We ran BEEF-vdW on rev-vdW-DF2 geometries on an ordered monolayer of the carboxylic acid C13H10O2 (R-COOH → RCOO* + H*, R = biphenyl-4-yl, H* on a surface anion) on bare (111) surface of Cu2O (remark: not checked against measurements; a non-stoichiometric surface may be more stable; a small difference, which magnifies errors; at one density or more, not every molecule is bonded to the surface; at one density or more, protons moved, so the layer isn't quite the equation's product; at one density or more, includes a rearrangement of the surface) and found that its ΔE per added molecule (3.23 → 4.84 molecules/nm², ΔE < 0 favorable) is -0.8 eV.
When an ordered monolayer of the sulfonic acid C8H18O3S (R-SO3H → RSO3* + ½ H2, R = octyl) on bare Ru(0001) is calculated with r²SCAN+rVV10 on rev-vdW-DF2 geometries (remark: not checked against measurements; a small difference, which magnifies errors), the ΔE per added molecule (3.17 → 3.97 molecules/nm², ΔE < 0 favorable) is -3.1 eV and the ΔE per added molecule (3.97 → 4.54 molecules/nm², ΔE < 0 favorable) is -3.2 eV.
When an ordered monolayer of the phosphonic acid C10H6F17O3P (R-PO(OH)2 → RPO3H* + H*, R = 1H,1H,2H,2H-perfluorodecyl, H* on a surface anion) on clean alpha-Al2O3 (0001) is calculated with rev-vdW-DF2 (remark: not checked against measurements; a small difference, which magnifies errors; at one density or more, protons moved, so the layer isn't quite the equation's product; at one density or more, includes a rearrangement of the surface), the ΔE per added molecule (2.04 → 2.56 molecules/nm², ΔE < 0 favorable) is -5.3 eV and the ΔE per added molecule (2.56 → 3.41 molecules/nm², ΔE < 0 favorable) is -1.9 eV.
When an ordered monolayer of the aminosilane C16H21NSi (O-H* + R-SiMe2(NMe2) → O-SiMe2R* + HNMe2, R = biphenyl-4-yl) on (0001)-oriented alpha-quartz SiO2 substrate with 9.7 geminal surface hydroxyls per nm² is calculated with rev-vdW-DF2 (remark: not checked against measurements; a small difference, which magnifies errors; at one density or more, includes a rearrangement of the surface), the ΔE per added molecule (1.95 → 2.44 molecules/nm², ΔE < 0 favorable) is -0.2 eV and the ΔE per added molecule (2.44 → 3.25 molecules/nm², ΔE < 0 favorable) is 1.1 eV.
We ran HSE06-D3(BJ)//r²SCAN+rVV10 on an inhibitor layer of trichloro(propyl)silane (bound by Si(nPr)Cl3 + H* → SiC3H7Cl2* + HCl) on NH2/NH-terminated amorphous Si3N4 (4.3 NH2/nm², 4.3 NH/nm²) (surface cell area 1.16 nm²) (remark: r2SCAN+rVV10 missed its lab check on layers' densities and losses; one patch of a glass that a learned potential made; sensitive to the site; the slab has a lower form) and found that its differential reaction energy per molecule between coverages of 0 and 0.9 nm⁻² is -0.77 eV, its differential reaction energy per molecule between coverages of 0.9 and 1.7 nm⁻² is -0.44 eV, its differential reaction energy per molecule between coverages of 1.7 and 2.6 nm⁻² is -0.11 eV and its differential reaction energy per molecule between coverages of 2.6 and 3.4 nm⁻² is 0.55 eV.
We ran rev-vdW-DF2 on an ordered monolayer of the phosphonic acid C2H7O3P (R-PO(OH)2 → RPO3H* + ½ H2, R = ethyl) on bare (111)-oriented copper surface (remark: not checked against measurements; a small difference, which magnifies errors) and found that its ΔE per added molecule (3.64 → 4.55 molecules/nm², ΔE < 0 favorable) is -1.7 eV and its ΔE per added molecule (4.55 → 5.21 molecules/nm², ΔE < 0 favorable) is -0.6 eV.
We ran RPBE//r²SCAN+rVV10 on an inhibitor layer of 1-hexyne (bound by BuCCH → C6H9* + ½ H2) on bare TiN(100) (1.78 nm² cell) (remark: r2SCAN+rVV10 missed its lab check on layers' densities and losses; its electronic state is in doubt) and found that its differential reaction energy per molecule between coverages of 3.9 and 4.5 nm⁻² is 1.04 eV and its differential reaction energy per molecule between coverages of 4.5 and 5 nm⁻² is -0.53 eV.
When an inhibitor layer of methanesulfonic acid (bound by MeSO3H → CH3SO3* + ½ H2) on W (110), bare (surface cell area 1.48 nm²) is calculated with rev-vdW-DF2//r²SCAN+rVV10 (remark: r2SCAN+rVV10 missed its lab check on layers' densities and losses), the differential reaction energy per molecule between coverages of 0 and 0.7 nm⁻² is -2.42 eV, the differential reaction energy per molecule between coverages of 0.7 and 1.3 nm⁻² is -2.42 eV, the differential reaction energy per molecule between coverages of 1.3 and 2 nm⁻² is -2.31 eV, the differential reaction energy per molecule between coverages of 2 and 2.7 nm⁻² is -2.39 eV, the differential reaction energy per molecule between coverages of 2.7 and 3.4 nm⁻² is -2.55 eV and the differential reaction energy per molecule between coverages of 3.4 and 4 nm⁻² is -2.48 eV.
When an ordered monolayer of the amine C10H6F17N (R-NH2 → RNH2*, R = 1H,1H,2H,2H-perfluorodecyl) on TiO2(101) (anatase, clean surface) is calculated with rev-vdW-DF2 (remark: not checked against measurements; a small difference, which magnifies errors), the ΔE per added molecule (2.07 → 2.58 molecules/nm², ΔE < 0 favorable) is -1.9 eV and the ΔE per added molecule (2.58 → 3.45 molecules/nm², ΔE < 0 favorable) is -1.6 eV.
When an ordered monolayer of the thiol C12H26S (R-SH → RS* + H*, R = dodecyl, H* on a surface anion) on clean monoclinic HfO2(001) is calculated with optB88-vdW on rev-vdW-DF2 geometries (remark: not checked against measurements; a small difference, which magnifies errors; at one density or more, includes a rearrangement of the surface), the ΔE per added molecule (2.53 → 3.79 molecules/nm², ΔE < 0 favorable) is -3.0 eV.
We ran r²SCAN+rVV10 on an inhibitor layer of benzoic acid (bound by PhCOOH → C7H5O2* + ½ H2) on bare Mo(110) (1.54 nm² cell) (remark: this method missed its lab check on layers' densities and losses) and found that its differential reaction energy per molecule between coverages of 0 and 0.7 nm⁻² is -4.79 eV, its differential reaction energy per molecule between coverages of 0.7 and 1.3 nm⁻² is -4.57 eV, its differential reaction energy per molecule between coverages of 1.3 and 2 nm⁻² is -4.78 eV and its differential reaction energy per molecule between coverages of 2 and 2.6 nm⁻² is -1.82 eV.
When an ordered monolayer of the alkyne C14H26 (Si-H* + R-C≡CH → Si-CH=CHR*, R = dodecyl) on H–Si(111) (one H on each surface Si) is calculated with BEEF-vdW on rev-vdW-DF2 geometries (remark: not checked against measurements; a small difference, which magnifies errors), the ΔE per added molecule (3.13 → 3.91 molecules/nm², ΔE < 0 favorable) is -2.9 eV and the ΔE per added molecule (3.91 → 5.21 molecules/nm², ΔE < 0 favorable) is 2.2 eV.